Calculated properties

1. hexagonal La2O3, substitutional Cu on the La site (CuLa), charge +2, spin 1, about C1 symmetry, nucleus: La with 7 O at 2.34 to 2.81 Å, 2.72 Å from the atom with the most spin, mean of 2 alike: PBEsol on HSE06 geometries (remark: a lower, rearranged state exists; the isotropic part lacks core polarization) isotropic ¹³⁹La hyperfine coupling a -4.56 MHz, axial ¹³⁹La hyperfine coupling b (A∥ = a + 2b) -0.20 MHz
2. non-crystalline Ga-Zn oxide of metal composition Ga:Zn = 1:1, nearest metal to an H on metal at an O vacancy holding one H (charge -1; with two electrons trapped on metals): r²SCAN ΔSCF (remark: not checked against measurements; a learned potential made the glass; without the cell's charged background, about 0.2 eV higher per unit of positive charge; some sites may ionize in a larger cell; some sites aren't minima in HSE06; some sites include a lasting rearrangement of the glass) core-level Zn 2p binding-energy shift (relative to its element's mean in the defect-free film, mean over 11 sites where that is Zn) -0.01 eV, core-level Zn 2p binding-energy shift (relative to its element's mean in the defect-free film, lowest of 11 sites where that is Zn) -0.48 eV, core-level Zn 2p binding-energy shift (relative to its element's mean in the defect-free film, highest of 11 sites where that is Zn) 0.55 eV
3. one adsorbed In atom on the bare (100) surface of MgO: HSE06//r²SCAN+rVV10 (remark: the same calculation in r2SCAN+rVV10 missed its lab check on barriers) hopping diffusion barrier in the easiest direction 0.046 eV
4. uncovered (110) face of molybdenum, band of the symmetric Mo-Cl stretch of Cl bonded to two Mo (one mode per cell) at the reacting site after the step MoCl5 → MoCl4* + Cl*, slab model with a cell area of 1.1 nm²: r²SCAN+rVV10 (remark: the product may have lower forms) mean length of the stretching bonds 2.441 Å, Cartesian force constant between the bond's two atoms (along the bond) 5.9 eV/Å²
5. As-for-Ga substitution near the interface of pseudomorphic In0.5Ga0.5As on InP(001), 5.2 Å deep in In0.5Ga0.5As, measured from interface 1, 4-fold coordinated by As: HSE06 (remark: one site in one model) net spin moment (charge state 0) 0.00 μB, length of the As atom's shortest bond, to As (charge state 0) 2.574 Å, intrinsic atomic orbital (IAO) charge of the As atom (charge state 0) 0.21 e
6. (0001) face of ruthenium with 25% of its hcp hollows filled by oxygen in a 2×2 superstructure, C atom (bonded to 2 H, C and Si) of intact adsorbed Si(nPr)(OMe)3, 0.57 nm⁻² coverage: PBEsol ΔSCF on r²SCAN+rVV10 geometries (remark: not checked against measurements) core-level C 1s binding-energy shift (relative to C bonded to 2 H, C and Si in gaseous Si(nPr)(OMe)3, after adding the adsorbate-free surface's work function) -0.14 eV
7. C in Fd-3m, interstitial H at the perfect 60° dislocation, Burgers vector 1/2⟨110⟩, line along ⟨110⟩, glide plane (111), core structure: glide set, with a 5/7 ring and its core atoms paired along the line, one defect per 10.1 Å of line: HSE06 on r²SCAN geometries (remark: not checked against measurements) most stable charge state (at the core, Fermi level at mid-gap) 0.00 e, most stable charge state (in the bulk, Fermi level at mid-gap) 0.00 e, transition level above the bulk valence band (+1/0, at the core) 0.58 eV, transition level above the bulk valence band (0/-1, at the core) 3.02 eV, transition level above the bulk valence band (+1/0, in the bulk) 1.55 eV, transition level above the bulk valence band (0/-1, in the bulk) 3.97 eV
8. Si3H8* → SiH3SiH2SiH2* + H* on Cl-precovered, Si-terminated NbSi2(10-12) (9.1 Cl/nm²), periodic surface cell of 1.53 square nanometres: harmonic transition-state theory on RPBE//rev-vdW-DF2 (remark: the layer has a lower arrangement that the search missed; the surface itself rearranges; the layer rearranges into a higher form than its reference, and a lower one may exist; the search may have missed a lower arrangement of the layer; may include a further rebuilding of the surface; the barrier may be far too high, as the top wasn't joined to the reactant; getting through the layer probably has a higher barrier; no saddle, as the path falls straight to the products; further bonds break past the saddle) log10 of the reaction probability per collision from the gas (300 °C, if the layer doesn't block it) -23.4
9. the reaction SiH2Cl2* → SiHCl2* + H* on Si-terminated TaSi2(10-12) precovered with 7.9 CH3O per nm², 1.53 nm² cell: harmonic transition-state theory on optB88-vdW//rev-vdW-DF2 (remark: the same calculation in rev-vdW-DF2 missed its lab check on clean surfaces' barriers; the layer has a lower arrangement that the search missed; the surface itself rearranges; counts from the reactant's rearranged layer; the top may be too high, as its layer is in a higher form than the reactant's; the search may have missed a lower arrangement of the layer; may include a further rebuilding of the surface; the barrier may be too low, as DFT didn't follow the whole path) log10 of the reaction probability per collision from the gas (300 °C, if the layer doesn't block it) -7.0
10. tetragonal (P42/nmc) HfO2 with Si on 3.12% of the cation sites and Ce on 3.12% of the cation sites, stress-free, one quasi-random Hf30SiCeO64 cell: r²SCAN+rVV10 (remark: the tetragonal cell is distorted, and is tetragonal only on average) volume per cation site 33.33 Å³
11. cubic Co in Fm-3m, [010] step on the (100) surface, no reconstruction, monolayer-high, from the (501) vicinal surface with 8.7 Å wide terraces: RPBE on rescaled PBEsol geometries (remark: such dipoles came out smaller than the few measured ones) step dipole moment per period (positive if it lowers the work function) 0.121 D
12. 4H-SiC in P6_3mc, complex formed by substitutional vanadium on the Si site and substitutional Be on the Si site, 4H polytype, charge 0, spin 1/2, on the hexagonal site of Si and the quasi-cubic site of Si, about C1 symmetry, nucleus: V with 4 C at 1.85 to 1.97 Å, part of the defect, 4.45 Å from the atom with the most spin: HSE06 net spin on the atom (in its Voronoi cell) 0.011 electrons, net p spin on the atom (in its PAW sphere) 0.001 electrons, net d spin on the atom (in its PAW sphere) 0.009 electrons